Simulation summary

According to r2SCAN+rVV10, LiEr6S8 [Fm-3m] has an energy of formation of -2.31 eV/atom. At the r2SCAN+rVV10 level, Cu2In2Te3S [C2] shows an energy of formation of -0.39 eV/atom. According to r2SCAN, AlRh3Mg2 [#164] has an energy of formation of -0.76 eV/atom. At the HSE06 level, HP-Bi2O3 [P31c] shows an energy of formation of -1.06 eV/atom. Measurements on Bi2O3 (monoclinic, P21/c) find a formation enthalpy of -574 kJ/mol (298 K). At the r2SCAN level, PtSc2Ge [#11] shows an energy of formation of -1.14 eV/atom. According to r2SCAN, Zn3CaO4 [#8] has an energy of formation of -1.93 eV/atom. According to r2SCANh, monocalcium aluminate (CaAl2O4) [#11] has an energy of formation of -3.35 eV/atom. In the lab, CaAl2O4 (orthorhombic) shows a formation enthalpy of -2326 kJ/mol. At the r2SCAN+rVV10 level, Ga3Ba3N5 [#15] shows an energy of formation of -0.77 eV/atom. At the r2SCAN+U level, Cr4MnMgO8 [#216] shows an energy of formation of -2.48 eV/atom. At the r2SCAN+rVV10 level, wolframite-type indium vanadate shows an energy of formation of -2.28 eV/atom. According to r2SCAN, AlFe2Ho [#194] has an energy of formation of -0.21 eV/atom. According to r2SCAN+rVV10, HgSrNa [#62] has an energy of formation of -0.34 eV/atom. At the r2SCAN level, Gd2EuTe4 [#62] shows an energy of formation of -1.73 eV/atom. At the r2SCAN level, CoCrSi [#62] shows an energy of formation of -0.38 eV/atom. At the r2SCAN level, MoSr3O6 [#148] shows an energy of formation of -2.86 eV/atom. At the r2SCAN level, Pt2TiLi [#139] shows an energy of formation of -0.92 eV/atom. At the HSE06+D3 level, In2CuLiTe4 [#82] shows an energy of formation of -0.51 eV/atom. At the r2SCAN level, Li2Ca2Ta3O10 [I4/mmm] shows an energy of formation of -3.04 eV/atom. According to r2SCAN, MoSc2 [#139] has an energy of formation of 0.20 eV/atom. At the r2SCAN+rVV10 level, AgCuHgGeSe4 [I-4] shows an energy of formation of -0.25 eV/atom. According to r2SCAN, Ti6C2O [C2/m] has an energy of formation of -1.13 eV/atom. At the r2SCAN+U level, CoZn2TeO6 [#15] shows an energy of formation of -1.49 eV/atom. According to r2SCAN+rVV10, Cu2ZnSiTeS3 [P1] has an energy of formation of -0.52 eV/atom. According to r2SCAN+rVV10, Zn4SeS3 [#215] has an energy of formation of -0.93 eV/atom.